Within PBEsol+DMFT, TaWCo6 (Pmm2) (+2% biaxial strain in the (001) plane) is found to have a largest lasting moment of a d shell in the paramagnet of 0.413 μB, a largest instantaneous moment of a d shell of 1.485 μB and a mass enhancement of the quasiparticles of 1.587.
Within PBEsol+DMFT, NiAgIr6 (P4/mmm) is found to have a largest lasting moment of a d shell in the paramagnet of 0.278 μB, a largest instantaneous moment of a d shell of 1.084 μB and a mass enhancement of the quasiparticles of 1.117.
Within PBEsol+DMFT, Ta7 Ti1 (No. 123) is found to have a largest lasting moment of a d shell in the paramagnet of 0.295 μB, a largest instantaneous moment of a d shell of 1.631 μB and a mass enhancement of the quasiparticles of 1.053.
corundum-type V2O3 (R-3c) (+1% uniaxial strain along [11-20]) was studied in PBEsol+DMFT, where its largest lasting moment of a d shell in the paramagnet equals 1.636 μB, its largest instantaneous moment of a d shell equals 2.062 μB and its mass enhancement of the quasiparticles equals 4.878.
delafossite PdCoO2 (No. 166) (uniaxially strained by -1% along [0001]) was studied in PBEsol+DMFT, where its largest lasting moment of a d shell in the paramagnet equals 0.072 μB, its largest instantaneous moment of a d shell equals 1.030 μB and its mass enhancement of the quasiparticles equals 1.215.
Within PBEsol+DMFT, Co3CuInBi (P3m1) is found to have a largest lasting moment of a d shell in the paramagnet of 0.424 μB, a largest instantaneous moment of a d shell of 1.415 μB and a mass enhancement of the quasiparticles of 1.764.
Within PBEsol+DMFT, Mo1 Se4 Ta2 (No. 12) is found to have a largest lasting moment of a d shell in the paramagnet of 0.488 μB, a largest instantaneous moment of a d shell of 1.812 μB and a mass enhancement of the quasiparticles of 1.255.
Cd2 Mn1 O3 (No. 164) was studied in PBEsol+DMFT, where its largest lasting moment of a d shell in the paramagnet equals 4.847 μB and its largest instantaneous moment of a d shell equals 4.862 μB.